Calculated properties

compound, space group, system, functional, volume [Å³ per atom]
YZn3P3, "Cmcm, orthorhombic", NSP calculation, DFT (r2SCAN), 19
DyPt2In, "P6_3/mmc, hexagonal", -, DFT (r2SCAN), 20
V5C2, C2/c, -, OFR2, 11
PtIn17Se27, "R3, rhombohedral", -, r2SCAN+rVV10, 26